First-principles data

Within DD-PBE0 on HSE06 geometries, a Ga-site vacancy in β-gallia (C2/m) (charge state +2, total spin 3/2, Ga site with CN = 4 (avg. Ga–O 1.84 Å), point group ≈ C1) (remark: a lower, rearranged state exists; the state is in doubt; the ground state is unsure) is found to have a net spin on all the Ga atoms of -0.05 electrons and a net spin on all the O atoms of 3.05 electrons. Substitutional Sb on the N site in GaN (gallium mononitride) (q = +2, S = 1, approximate C1 symmetry) was studied in hybrid DFT (HSE06) (remark: the ground state is unsure), where its net spin on all the Ga atoms equals 0.31 electrons, its net spin on all the N atoms equals 0.87 electrons and its net spin on all the Sb atoms equals 0.83 electrons.